At the ωB97M-V//ωB97X-D3(BJ) level, the addition reaction OsO$_4$ + SiH$_4$ → OsH(O)$_3$(SiH$_3$O) in the gas phase (remark: not checked against measurements) shows an enthalpy of activation at 298 K (singlet pathway, from separated reactants) of 137.3 kJ/mol. At the ωB97M-V//ωB97X-D3(BJ) level, the gas-phase dissociation FeBr2(CO)⁺ → FeBr(CO)⁺ + Br (remark: not checked against measurements) shows a 0 K dissociation energy of 1.60 eV. At the binary-encounter-Bethe (BEB) theory on Hartree-Fock orbitals with an ωB97M-V threshold level, gaseous ZnH(OtBu) (name: (tert-butoxo)hydridozinc) (remark: not checked against measurements) shows an electron-impact ionisation rate coefficient for Maxwellian electrons at kT = 2 eV of 2.6e-16 m³/s, an electron-impact ionisation rate coefficient for Maxwellian electrons at kT = 3 eV of 2.3e-15 m³/s, an electron-impact ionisation rate coefficient for Maxwellian electrons at kT = 5 eV of 1.7e-14 m³/s and an electron-impact ionisation rate coefficient for Maxwellian electrons at kT = 10 eV of 9.4e-14 m³/s. According to scalar-relativistic r²SCAN, a free pair of neutral lutetium and hafnium atoms (most stable electronic state found) has a HOMO energy at 0.9 Å of -4.24 eV, a HOMO energy at 1 Å of -3.79 eV, a HOMO energy at 1.1 Å of -3.69 eV, a HOMO energy at 1.2 Å of -3.89 eV, a HOMO energy at 1.3 Å of -3.21 eV and a HOMO energy at 1.4 Å of -2.75 eV. According to ωB97M-V/C-PCM//B3LYP-D4, the aqueous oxidation of the Si-Si bond of SiH(SiH3)2-SiH3 (a cluster model of silicon) by H2O2 with F⁻ (3 further explicit waters, etchant at 1 mol/L, its parts already together, multistep oxidation) (remark: this method missed its lab check) has a G$_{rel}$ of the reactant complex (RC) at 25 °C, with the infinitely separated reactants set to zero of 28.7 kJ/mol, a free energy of the intermediate before bond cleavage with respect to the isolated reactants at 25 °C of 69.6 kJ/mol, a ΔG(TS2) vs. separated reactants (Si–O formation, Si–Si and O–O scission, H transfer, 25 °C) of 104.9 kJ/mol and a relative free energy of the product complex (PC) at 25 °C, with the sum of the isolated reactants set to zero of -455.3 kJ/mol. At the DD-PBE0 level, interstitial hydrogen in amorphous InGaZnO$_4$ quenched at 3 K/ps (168-atom cell, configuration 7) (remark: a learned potential made the glass; the activation energy is too high, to judge by measurements) shows a long-range migration barrier from the lowest-energy site, charge state +1 of 1.17 eV. At the rev-vdW-DF2 level, NH2 adsorbed on Rh(211) shows a nearest surface Rh distance from adsorbate N of 2.05 Å and an internal N-H bond length of the adsorbate of 1.02 Å. According to r²SCAN+rVV10, the reaction O-SiHCl2* + H2O → O-SiHCl(OH)* + HCl (co-reactant's ligand exchange; following O-H* + SiHCl3 → O-SiHCl2* + HCl; the grafted Si is bonded to one O of the surface) on α-cristobalite SiO$_2$(101) with single silanols (one OH per surface Si) at 4.9 per nm² (surface supercell of 1.63 nm²) has a zero-point energy correction to the adsorption energy before reaction of 0.12 eV and a zero-point energy correction to the reaction energy from the separated reactants to the separated products of -0.02 eV. According to harmonic transition-state theory on RPBE//rev-vdW-DF2, SiH$_2$Cl$_2$* dissociation to SiH$_2$Cl* + Cl* on Ni-terminated δ-Ni$_2$Si(100) (cell axes ordered b < a < c) (remark: it probably has a faster way to split) has a log10 of the forward rate coefficient in s⁻¹ at 200 °C of 5.6, a log10 of the forward rate coefficient in s⁻¹ at 300 °C of 6.8, a log10 of the forward rate coefficient in s⁻¹ at 400 °C of 7.7, a log10 of the reverse reaction rate per site in s⁻¹ at unit coverages and 300 °C of 4.1 and a log10 γ at 300 °C, γ = reaction probability per gas-surface collision of -1.1. According to r²SCAN+rVV10, the reaction P=O + NH3 → P(NH2)-OH of one molecule with one P=O bond in Si$_{28}$B$_6$P$_4$O$_{75}$ glass (a borophosphosilicate with Si, B and P in the atomic proportions 14:3:2) (at one 1.45 Å bond picked for a low transition state, with the attacked P bonded to O at 1.45, O at 1.56, O at 1.57 and O at 1.58 Å, and the double bond's O to P at 1.45 Å, the 1st of 2 such, at the transition state) (remark: the glass is a bond-switching model) has a Bader charge on P at the site of attack of 3.70 e, a net Bader charge on the double-bond oxygen of -1.41 e, a Bader charge of the molecule-derived N of -1.46 e and a net Bader charge on the transferring H of 0.59 e. According to B2GP-PLYP-D3(BJ)//ωB97X-D3(BJ), dissociative electron attachment to gas-phase ReOCl$_2$ yielding Cl⁻ and ReOCl (remark: not checked against measurements) has a thermochemical threshold at 0 K of 0.88 eV. According to ωB97M-V/SMD//B3LYP-D4 with no outer waters, aqueous [Fe(NO3)3(H2O)2] (pentagonal bipyramidal, sextet, ligand bound by 5 O; ligand, in any protonation state: nitrate) has a lowest Wiberg bond order from Fe to the ligand's O of 0.21, a highest Wiberg bond order from Fe to the ligand's O of 0.31, a lowest Fe–H2O bond order (Wiberg) of 0.23 and a highest WBI among the Fe–H2O bonds of 0.25. According to rev-vdW-DF2//r²SCAN+rVV10, tetrakis(dimethylamido)hafnium adsorbed on a full inhibitor layer of C6H6 (bound by C6H6 → C6H5* + ½ H2; 2.7 per nm²), less one molecule per cell, on bare W(110) (1.48 nm² cell) (remark: not checked against measurements) has a molecular adsorption energy, E(surface + molecule) − E(surface) − E(molecule) of -0.90 eV. At the r2SCAN level, polar orthorhombic (Pca21) ZrO$_2$ with 12.5% Ge on the cation sites, the dopants filling adjacent cation planes in turn, normal to the a axis (mechanically free, Zr$_{28}$Ge$_4$O$_{64}$ cell, monodomain, long axis as 1, polarization as 3, sign of P taken from the fluorite reference) (remark: not checked against measurements) shows a piezoelectric coefficient d$_{33}$ of -1.6 pm/V, a piezoelectric coefficient d$_{31}$ of -4.1 pm/V, a piezoelectric coefficient d$_{32}$ of -2.5 pm/V, a piezoelectric coefficient d$_{15}$ of -3.5 pm/V, a piezoelectric coefficient d$_{24}$ of 9.8 pm/V and an effective piezoelectric coefficient d33,f of a clamped film along c of -3.59 pm/V. At the transition-state theory on rev-vdW-DF2//r²SCAN+rVV10 (no better than guessing on published processes) level, the initial uptake of tricarbonyl(trimethylenemethane)ruthenium after the inhibitor 3-hexyne (100 Pa; a full layer wherever it stays) on bare ruthenium(0001) versus amorphous TiO$_2$, OH coverage 4.1 nm⁻² (precursor pressure at the surface 10 Pa) (remark: this method missed its lab check on sticking probabilities; first steps on ideal surfaces, not a film's selectivity; one patch of a glass that a learned potential made; this approach missed its lab check on selectivity; uptake on Ru(0001) is rough; uptake on TiO2 is rough) shows a log10 of the relative uptake rate on Ru(0001) versus TiO$_2$ at 150 °C of -15.3 and a log10 of the relative uptake rate on Ru(0001) versus TiO$_2$ at 250 °C of -11.8. According to PBE0-D3(BJ) on r²SCAN+rVV10 geometries, one H2O molecule in amorphous-phase AlN (most favorable site in one cell, center to nearest glass atom 1.83 Å before insertion, shortest contact after insertion 1.36 Å for H–N) (remark: not checked against measurements; a learned potential made the glass; bonds of the glass change; for the intact gas, which may also react with the glass) has a solution energy (relative to the free gas, negative if bound) of 2.75 eV. At the r²SCAN+rVV10 level, HfCl$_4$ adsorbate on (2×1)-reconstructed diamond(100) terminated by one H per surface dimer atom (non-dissociative adsorption, θ = 0.99 nm⁻²) shows a nearest nonbonded approach of adsorbate Hf to surface H of 3.45 Å and a largest Hf-Cl bond length change, adsorbed minus free molecule of 0.004 Å. According to ωB97M-V/C-PCM//B3LYP-D4, the aqueous reaction HF + H6O5Si3 (SMILES O[Si]1(O)O[SiH2]O[SiH2]O1) → SiF(OH)2(OSiH2OSiH2OH) (un-ionized molecules at 1 M in pure water, without explicit solvation) (remark: checked against only a few measurements) has a G(products) − G(reactants) at 25 °C of -19.3 kJ/mol. According to PBEsol, polar orthorhombic (Pca21) HfO2 with uncompensated vacancies on 3.12% of the O sites (clamped to the polar phase's (111) plane at -2% biaxial strain, in its own lowest orientation, Hf32O62 cell) (remark: not checked against measurements) has a calculated energy gap (counting any defect levels) of 1.38 eV. At the ωB97M-V//ωB97X-D3(BJ) level, the gas-phase dissociation SiCl2(NEt2)⁺ → SiCl(NEt2) + Cl⁺ (remark: not checked against measurements) shows a 0 K dissociation energy of 9.16 eV. According to ωB97M-V//PBE0-D3(BJ) in PySCF, the gas-phase reaction Al(Me-amd)Cl2 → AlCl2 + Me-amd (Me-amd: N,N'-dimethylacetamidinate) (remark: not checked against measurements) has a Δ$_r$H(298 K) of 521.5 kJ/mol. At the HSE06-D3(BJ)//r²SCAN+rVV10 level, dichlorobis(cyclopentadienyl)hafnium adsorbed on amorphous Ta$_2$O$_5$ film surface with an areal OH density of 4.7/nm² (supercell area of 1.27 nm²) (remark: not checked against measurements; one patch of a glass that a learned potential made; the slab has a lower form) shows a molecular adsorption energy, E(surface + molecule) − E(surface) − E(molecule) of -1.75 eV. According to r²SCAN+rVV10//rev-vdW-DF2, Si(CH$_3$)$_3$(OH) on the (110) surface of molybdenum (remark: the same calculation in rev-vdW-DF2 missed its lab check) has an E$_{ads}$ (negative if bound) of -1.15 eV and a formation energy w.r.t. CH$_4$(g) + SiH$_4$(g) + H$_2$O(g) + H$_2$(g) of -1.32 eV. According to ωB97M-V//ωB97X-D3(BJ), the unimolecular decomposition InH$_3$(C$_2$H$_4$)⁻ → H⁻ + InH$_2$(C$_2$H$_4$) in vacuum (remark: not checked against measurements) has a 0 K dissociation energy of 2.73 eV. According to RPBE//rev-vdW-DF2, the reaction Ir(MeCp)(cod)(g) + 5 HCHO(g) → Ir(s) + 19/6 cyclo[C(CH2)CHCHCHCH](g) + 5 H2O(g) (cod: 1,5-cyclooctadiene) (remark: this method missed its lab check, putting depositions too far uphill) has a ΔE$_{elec}$ of reaction of -1.99 eV, a free energy change of the reaction at 200 °C, 1 bar of each gas of -3.67 eV, a free energy change of the reaction at 300 °C, 1 bar of each gas of -4.03 eV and a free energy change of the reaction at 400 °C, 1 bar of each gas of -4.39 eV. According to transition-state theory on rev-vdW-DF2//r²SCAN+rVV10, the reaction OH* + aniline → NHPh* + H2O on wurtzite ZnO(0001) surface hydroxylated with 5.6 OH/nm² at bridging sites (1.08 nm² surface unit cell, gas-phase pressure of 10 Pa) (remark: not checked against measurements; the polar slab has an unscreened field) has a k$_B$ T² d ln k$_{des}$/dT for the gaseous product at 250 °C of 0.87 eV and a log10 k in s⁻¹ for the product desorption step at 250 °C of 8.1. At the a collision-limit estimate on ωB97M-V//PBE0-D3(BJ) level, the gas-phase reaction AlH2(CF3) → AlH(CF3) + H (remark: not checked against measurements) shows a log10 k$_∞$ (s⁻¹), upper bound, 200 °C of -23.1, a log10 k$_∞$ (s⁻¹), upper bound, 300 °C of -16.2 and a log10 k$_∞$ (s⁻¹), upper bound, 400 °C of -11.4. According to r²SCAN+rVV10, charge-compensated Al-doped tetragonal Hf$_{0.5}$Zr$_{0.5}$O$_2$ (P42/nmc) with Al on 6.25% of cation sites and vacancies on 1.56% of O sites (lattice-matched to the polar phase's (001) plane under +1% biaxial strain, own minimum-energy orientation, cation disorder from a single Hf$_{15}$Zr$_{15}$Al$_2$O$_{63}$ SQS) (remark: this method missed its lab check; the tetragonal cell is distorted, and is tetragonal only on average) has a one third of the trace of the static dielectric tensor at fixed strain of 26.8, an out-of-plane static permittivity at fixed strain, fourfold axis in plane of 32.4, a lowest eigenvalue of the clamped static dielectric tensor of 17.8, an ε$_2$^S (static, ε$_1$^S ≤ ε$_2$^S ≤ ε$_3$^S, principal values) of 29.1 and a maximum principal value of the clamped static dielectric tensor (constant strain) of 33.5. According to r²SCAN-D4//ωB97X-D3(BJ), the formation of the TiF(OH)⁺/F⁻ ion pair in electron collisions with free TiF$_2$(OH) molecules (remark: not checked against measurements) has a thermochemical threshold at 0 K of 10.48 eV. According to r²SCAN + T-matrix and Boltzmann transport, the Si interstitial (Si$_{i}$) in germanium-I (1 × 10²⁰ neutral defects per cubic centimeter) (remark: this method missed its lab check) has a mean defect scattering rate of 0.5 THz phonons of 0.11 ns⁻¹, a mean defect scattering rate of 1 THz phonons of 3.2 ns⁻¹, a mean defect scattering rate of 1.5 THz phonons of 85 ns⁻¹, a mean defect scattering rate of 2 THz phonons of 100 ns⁻¹, a mean defect scattering rate of 3 THz phonons of 86 ns⁻¹ and a mean defect scattering rate of 4 THz phonons of 65 ns⁻¹. At the r2SCAN level, a substitutional O impurity at the Se site (O$_{Se}$) in 2H-tungsten diselenide (2H polytype, at the measured lattice, charge 0, C3v symmetry, local vibrational mode: the highest of 3) shows a harmonic frequency ω of 526 1/cm and a ¹⁸O-labelled mode wavenumber in the harmonic approximation (label replacing the ¹⁶O of the defect) of 498 1/cm. According to TASK, N on O's site near the interface of amorphous Al2O3 on bixbyite In2O3(001) (2.5 Å into the bixbyite In2O3 from interface 1) (remark: one site in one model; shallow levels aren't counted) has a q$_{stable}$ (E$_F$ = E$_{VBM}$ of bixbyite In$_2$O$_3$) of 3 e and a stable defect charge at E$_F$ − E$_{VBM}$ = E$_g$ in bixbyite In$_2$O$_3$ of -1 e.